## MgLaScCd (F-43m)
SevenNet-0 (machine-learned potential) results
K$_{0}$: 49 GPa